DFT results

| Crystal | Space group | Case | Functional | Remark | Zr-91 spin-dipolar hyperfine constant A<sub>dip</sub> (A∥ = A<sub>iso</sub> + 2A_dip) [MHz] |
|---|---|---|---|---|---|
| monoclinic ZrO2 | P21/c | Ga on Zr's site next to La on Zr's site, charge -1, spin 1/2, about C1 symmetry, nucleus: Zr with 7 O at 2.03 to 2.37 Å, 2.14 Å from the atom with the most spin | r2SCAN on HSE06 geometries | this charge is never the stable one; the isotropic part lacks core polarization; in a test radical the isotropic part was over 25% off the all-electron value | -0.63 |
| ordered Hf<sub>0.5</sub>Zr<sub>0.5</sub>O<sub>2</sub> | Pc | La<sub>Hf</sub>–H<sub>i</sub> center, polar orthorhombic phase, Hf and Zr in alternate (001) planes, charge -1, spin 1/2, about C1 symmetry, nucleus: Zr with 7 O at 2.07 to 2.30 Å, with the most spin | DFT-HSE06 | hardly checked against measurements for such a metal; this charge is never the stable one; the orbital term is left out, and may be large; the isotropic part lacks core polarization | -16.3 |